Calculated properties

1. ilmenite-type ZnSiO3 [R-3], -1.5% uniaxial strain along [1-100]: hybrid DFT (HSE06) (remark: without LO-TO splitting) top zone-centre optical mode 814 cm⁻¹